Calculated properties

| formula | symmetry | case | method | remark | result |
|---|---|---|---|---|---|
| Ag3Zn8 | #12 | - | WC | - | average DOS within approximately ±0.4 eV of the Fermi level 0.231 states/eV per atom |
| Cu2Al9 | #14 | sheared by +4.5% between the [010] and [100] axes | AM05 | - | average DOS within approximately ±0.4 eV of the Fermi level 0.343 states/eV per atom |
| CrFePt2 | Pmmn | - | DFT (PBEsol) | doubtful | average DOS within approximately ±0.4 eV of the Fermi level 0.871 states/eV per atom; spin polarisation near the Fermi level -43.71 %; highest spin moment of any atom 2.686 Bohr magnetons; relative energy vs. Pmm2 ordering -71.71 meV per atom |
| Cr2BiTe6 | P-31m | no spin | DFT-LDA | - | average DOS within approximately ±0.4 eV of the Fermi level 1.152 states/eV per atom; energy referenced to the state obtained from a ferromagnetic (FM) initial guess 500.7 meV per Cr atom |
| C18H8N4Te2 | #12 | pressurized to 1 GPa | r2SCAN+D3(BJ) | - | average DOS within approximately ±0.4 eV of the Fermi level 0.123 states/eV per atom |
| SrAg3 | Pnma | - | r2SCAN meta-GGA | - | average DOS within approximately ±0.4 eV of the Fermi level 0.377 states/eV per atom; E − E(R-3m) -26.51 meV per atom |
| L12 CrPd3 | #221 | - | DFT (PBEsol) | - | average DOS within approximately ±0.4 eV of the Fermi level 1.153 states/eV per atom; highest spin moment of any atom 3.018 Bohr magnetons |
| Ti2Pt3S4Se6 | #156 | pressurized to 2 GPa | GFN1-xTB (tight binding) | - | average DOS within approximately ±0.4 eV of the Fermi level 0.944 states/eV per atom |
| Nb2W2S7Se | P3m1 | +1.8% shear strain between [1-100] and [0001] | GFN1-xTB (tight binding) | - | average DOS within approximately ±0.4 eV of the Fermi level 0.551 states/eV per atom |
| Ba3Sr3SnPb2Ge3 | #5 | - | GAM | - | average DOS within approximately ±0.4 eV of the Fermi level 0.639 states/eV per atom |
| HfTaFe4 | #164 | - | DFT (PBEsol) | doubtful: two programs disagree under PBEsol | average DOS within approximately ±0.4 eV of the Fermi level 1.188 states/eV per atom |
| CaAuGa | #62 | - | DFT (PBEsol) | - | average DOS within approximately ±0.4 eV of the Fermi level 0.484 states/eV per atom |